DFT results

[LAK] B2 TlY, crystal structure from r2SCAN: ⟨vF⟩ = 7.22 ×10⁵ m/s
[GGA-PBEsol] orthorhombic GaPdSc [No. 62], crystal structure from r2SCAN, cell edges b, a, c in order of increasing length: ⟨vF⟩ = 5.27 ×10⁵ m/s